DFT (LDA) run on NiCuAl in Cmcm, (001) surface, 9.5 Å film (remark: doubtful: it includes the strain energy of another functional's geometry) finished: surface energy γ = 2.26 J m⁻²
DFT (r2SCAN) run on monoclinic Ba1 Cu6 Se1 Te6 in P2, substitutional iodine on the tellurium site (site 2 of 4), substituted fraction x = 1/12 finished: substitution energy = -0.31 eV
MS1 run on La4FeOsRh2Si8 in Cm (remark: doubtful: it includes the strain energy of another functional's geometry) finished: formation energy = -0.72 eV atom⁻¹
DFT-PBEsol run on monoclinic silver ferrite (AgFeO2) in C2/c, (001) surface, 7.4 Å thin film finished: density of electronic states g(E) within roughly 0.2 eV on either side of the Fermi level = 0.452 states/eV per atom, electron spin polarization in an energy window around EF = -81.45 %, maximum local spin moment = 2.431 μB
BEEF-vdW run on Sr2Pt4AlSi3 in C222, Eu substituting for Sr, 1 in 6 finished: density of electronic states g(E) within roughly 0.4 eV on either side of the Fermi level = 0.724 states/eV per atom, electron spin polarization in an energy window around EF = 25.56 %, total magnetization of the cell = 6.897 μB, maximum local spin moment = 6.495 μB
PBEsol+DMFT run on orthorhombic C3 Cr1 Ta1 Zr1 in Imm2, substitutional nitrogen on the carbon site (site 1 of 3), substituted fraction x = 1/15 finished: largest long-lived d-shell local moment in the paramagnetic state = 1.954 μB, highest instantaneous on-site magnetic moment of the d electrons = 2.575 μB
hybrid DFT (HSE06) run on trigonal Ca4 La1 Sr2 in P3m1, neutral calcium vacancy (next to 6 Ca and 6 Sr), calculated in a cell of 28 atoms finished: density of electronic states g(E) within roughly 0.4 eV on either side of the Fermi level = 1.118 states/eV per atom
DFT-PBEsol run on tetragonal Au1 Pb3 in I-42m finished: density of electronic states g(E) within roughly 0.4 eV on either side of the Fermi level = 0.472 states/eV per atom
hybrid DFT (HSE06) run on rhombohedral Cu2 Ge2 Mg2 Y1 in R-3m, (11-20) surface, 6.3 Å thin film (remark: doubtful: the cells may differ in a second way, such as a distortion that only some of them made, so their differences needn't come from the stated change) finished: density of electronic states g(E) within roughly 0.2 eV on either side of the Fermi level = 0.365 states/eV per atom
r²SCAN+SOC run on tetragonal As1 Sc1 Te1 in P4/nmm, substitutional phosphorus on the arsenic site, substituted fraction x = 1/8 finished: substitution energy = 0.15 eV
DFT (LDA) run on hexagonal Au2 In1 Sn3 in P-6m2, substitutional aluminum on the tin site (site 4 of 4), substituted fraction x = 1/18 (remark: doubtful) finished: density of electronic states g(E) within roughly 0.4 eV on either side of the Fermi level = 0.456 states/eV per atom
HSE12s run on orthorhombic Fe1 Ge1 Mn1 in Pmmn, (010) surface, 9.4 Å thin film (remark: doubtful: it includes the strain energy of another functional's geometry) finished: surface energy γ = 0.95 J m⁻²
hybrid DFT (HSE06) run on ideal beta-cristobalite silica finished: calculated electronic band gap = 7.19 eV [experimental value: SiO2 (phase not stated): band gap = 9.0 eV (indirect)]
r²SCAN-L run on rhombohedral Al3 Ga1 Pd4 in R3, neutral palladium vacancy (13-fold site), relative to the pure elements, supercell of 32 atoms (remark: doubtful: it includes the strain energy of another functional's geometry) finished: defect formation energy = 1.93 eV
r²SCAN+rVV10 run on monoclinic Bi1 Br6 Rh1 in C2, 2D sheet, 3-layer-thick film finished: E_vac − E_CBM = 4.92 eV
HSE03 run on orthorhombic Co1 Mo2 Rh5 in Amm2, neutral molybdenum vacancy (site 2 of 2), calculated in a cell of 32 atoms finished: density of electronic states g(E) within roughly 0.4 eV on either side of the Fermi level = 0.531 states/eV per atom, electron spin polarization in an energy window around EF = 0.62 %, total magnetization of the cell = 9.695 μB, maximum local spin moment = 2.351 μB